Calculated properties

adsorbate-free monoclinic HfO2(001) surface, ordered monolayer of the amine C6H7N (R-NH2 → RNH2*, R = phenyl), coverage 2.53 molecules nm⁻², 2 per surface cell / r2SCAN+rVV10 on rev-vdW-DF2 geometries (remark: this kind of calculation missed its lab check; such changes were mostly too negative; includes a rearrangement of the surface) / coating-induced vacuum level shift without band bending -1.51 eV
pristine Ag(111), ordered monolayer of the thiol C18H38S (R-SH → RS* + ½ H2, R = octadecyl), coverage 5.56 molecules nm⁻², 2 per surface cell / optB88-vdW on rev-vdW-DF2 geometries (remark: this kind of calculation missed its lab check; without the metal adatoms that real thiolates bind; such changes were mostly too negative; noisy by about 0.05 eV) / work function shift relative to the uncoated surface -0.91 eV